Task: estimate the PW91 result for Ba3ZrTi2O9 (Cmmm) (+1.6% uniaxial strain along [100]) (remark: doubtful: the result may have an error that comes from the set-up or the analysis).
Answer: electron effective mass 0.63 m0

Task: estimate the GGA-PBE result for trigonal ScGaAl₂N₄ (P3m1).
Answer: electron effective mass 0.94 m0

Q: What does DFT-LDA give for monoclinic WMo₃S₆Se₂ (Cm) (remark: doubtful)?
A: The electron effective mass is 0.52 m0.

Q: What does GGA-PBEsol give for tetragonal Na₂Zn₂O₃ (P4₃2₁2) (+1% biaxial strain in the (100) plane)?
A: The electron effective mass is 0.24 m0.

Q: What does GGA-PBE give for paraelectric lithium niobate (at 8 GPa)?
A: The electron effective mass is 0.59 m0.

Task: estimate the GGA-PBEsol result for rhombohedral GeSi₁₁ (R3) (remark: doubtful: the gap is so narrow that the bands may be inverted).
Answer: electron effective mass 0.27 m0

Q: What does r²SCAN give for monoclinic ordered Mg₀.₄Zn₀.₆O (Cm) (-1.5% biaxial strain in the (001) plane)?
A: The electron effective mass is 0.28 m0.

Q: What does GGA-PBEsol give for a freestanding sheet of SnSb₂S₂Te₂?
A: The electron effective mass is 0.28 m0.

Q: What does GGA-PBE give for K2TaNbO6 (Amm2)?
A: The electron effective mass is 0.47 m0.

Q: What does PBE+D3 give for MgGeSn2N4 (C2) (+4.5% shear strain between [001] and [010]) (remark: doubtful: the cell isn't fully relaxed)?
A: The electron effective mass is 0.49 m0.

Task: estimate the GGA-PBE result for trigonal ordered ZnSe₀.₅Te₀.₅ (P3m1) (-1.2% uniaxial strain along [0001]).
Answer: electron effective mass 0.08 m0

Task: estimate the GGA-PBE result for monoclinic LaScSi₂O₇ (C2) (+2.4% biaxial strain in the (010) plane, other dimensions held).
Answer: electron effective mass 2.93 m0

Task: estimate the DFT-LDA result for tetragonal manganese chromite (I4₁md).
Answer: electron effective mass 1.54 m0

Task: estimate the r²SCAN result for K5PS4Cl2 (Amm2) (remark: doubtful).
Answer: electron effective mass 1.41 m0

Q: What does rev-vdW-DF2 give for AlB3N4 (Pm) (-1% uniaxial strain along [100])?
A: The electron effective mass is 0.63 m0.

Task: estimate the AM05 result for orthorhombic GaAl₂Sb₃ (Imm2) (+2% uniaxial strain along [010]).
Answer: electron effective mass 0.05 m0

Task: estimate the GGA-PBEsol result for SnSi4Ge5 (I-4m2) (+2% uniaxial strain along [001], other dimensions held) (remark: doubtful: the gap is so narrow that the bands may be inverted).
Answer: electron effective mass 0.26 m0

Q: What does GGA-PBE give for orthorhombic Si₂GeO₆ (C222) (+1% biaxial strain in the (001) plane)?
A: The electron effective mass is 0.54 m0.

Q: What does vdW-DF-cx give for monoclinic Al₈Te₂Se₃S₃ (Cm)?
A: The electron effective mass is 0.46 m0.

Task: estimate the GGA-PBEsol result for hexagonal barium chloride.
Answer: electron effective mass 0.59 m0

Q: What does DFT-LDA give for monoclinic zirconium tetrachloride (P2/c) (remark: doubtful)?
A: The electron effective mass is 3.10 m0.

Task: estimate the r²SCAN result for LaFe3B4O12 (R32) (+0.75% biaxial strain in the (0001) plane) (remark: not the ground state; doubtful).
Answer: electron effective mass 7.30 m0

Task: estimate the LAK result for tetragonal Pb₂ZrGeO₆ (I4mm) (Amm2 order with 100% unlike pairs).
Answer: electron effective mass 0.31 m0

Q: What does GGA-PBE give for CdHgBeTe3 (P3m1)?
A: The electron effective mass is 0.05 m0.

Task: estimate the GGA-PBE result for trigonal Al₂GaP₂As (P3m1) (+3% biaxial strain in the (10-10) plane).
Answer: electron effective mass 0.39 m0

Q: What does GGA-PBEsol give for orthorhombic Ba₃SnTi₂O₉ (Amm2)?
A: The electron effective mass is 0.82 m0.

Q: What does GGA-PBE give for InGa2P3 (P63mc)?
A: The electron effective mass is 0.08 m0.

Task: estimate the GGA-PBE result for Cd2SSe (P3m1) (+1.6% biaxial strain in the (10-10) plane).
Answer: electron effective mass 0.08 m0

Task: estimate the RPBE result for CaSb2O6 (P-31m) (on the lattice of PbSb2O6).
Answer: electron effective mass 0.40 m0

Q: What does rVV10 give for rhombohedral GeSb₂S₄ (R3m) (remark: doubtful: the gap is so narrow that the bands may be inverted)?
A: The electron effective mass is 3.51 m0.

Q: What does DFT-LDA give for hexagonal In₂GaAlS₆ (P6̄m2)?
A: The electron effective mass is 0.09 m0.

Q: What does GLLB-SC give for tetragonal Ba₆SiGeO₁₀ (I4̄2m)?
A: The electron effective mass is 0.56 m0.